Q³ α-cristobalite SiO<sub>2</sub>(101) surface (4.9 SiOH nm⁻²), band of the O-H stretch of weakly hydrogen-bonded OH bonded to Si (the lower in wavenumber of 2 such; one mode per cell) at the reacting site before the step O-H* + Hf(OEt)4 → O-Hf(OEt)3* + EtOH, 1.6 nm² per periodic cell
functional: rev-vdW-DF2
mean length of the stretching bonds: 0.981 Å